Calculations on a surface of H3CO–Si–Si–NH2 dimers strained by +1% with r2SCAN ΔSCF with a full core hole yield a Si 2p binding energy shift of the left atom of 0.75 eV and a ΔEB(Si 2p) of the right atom of 0.51 eV.